DFT results

With r2SCAN, we obtain for monoclinic silver zinc gallium sulfide (AgZnGaS$_{3}$) (Cm) (calculated at 600 K) a cubic forces at classical thermal displacements percent of harmonic of 29, a four phonon percent of heat carrying phonons scattering of 40 and a tunnelling percent of conductivity of 12.
Calculations on MgSe2O7 (P-1) with r2SCAN yield a highest polar longitudinal frequency of 1024 cm-1.
Calculations on BaCaMgSb2 (Cmc21) with r²SCAN + spin-orbit coupling (remark: The undoped crystal's own electrons and holes change the coefficient by 10 μV/K or more up to 10¹⁸ per cm³ at 600 K and up to 10¹⁹ at 900 K, and the second set's often at heavier doping and lower temperature too. Those values hang on the gap, and on giving electrons and holes the same relaxation time. r2SCAN usually makes a gap too narrow. HSE06 gives these bands a gap of 0.64 eV) yield a undoped conductivity over relaxation time (300 K) of 7e-05 ×10¹⁸ per Ω m s, a undoped conductivity over relaxation time (600 K) of 0.024 ×10¹⁸ per Ω m s and a undoped conductivity over relaxation time (900 K) of 0.22 ×10¹⁸ per Ω m s.
With HSE06 + spin-orbit coupling, we obtain for electrons as charge carriers in hexagonal barium silver phosphide (BaAgP) (P6$_{3}$/mmc) a highest power factor over relaxation time (300 K) of 15 ×10¹⁰ W/(m K² s), a highest power factor over relaxation time (600 K) of 47 ×10¹⁰ W/(m K² s) and a highest power factor over relaxation time (900 K) of 82 ×10¹⁰ W/(m K² s).
Calculations on tetragonal sodium neodymium oxide (NaNdO$_{2}$) (I4$_{1}$/amd) with r2SCAN (remark: without LO-TO splitting) yield a top optical phonon of 391 cm-1.
Calculations on Zn2AlCr3Se8 (R-3m) with r2SCAN yield a rms displacement along one axis at 298 K (Zn) of 0.096 Å, a rms displacement along one axis at 298 K (Al) of 0.093 Å, a rms displacement along one axis at 298 K (Cr) of 0.079 Å and a rms displacement along one axis at 298 K (Se) of 0.081 Å.
Calculations on monoclinic manganese tantalum oxide (Mn$_{2}$Ta$_{2}$O$_{7}$) (C2/m) with r²SCAN+U yield a mean on site force constant (Mn) of 125 N/m, a mean on site force constant (Ta) of 712 N/m and a mean on site force constant (O) of 236 N/m.
Calculations on Y3O4Cl (Cmcm) with r2SCAN yield a mean phonon frequency (Y) of 198 cm-1, a mean phonon frequency (O) of 419 cm-1 and a mean phonon frequency (Cl) of 112 cm-1.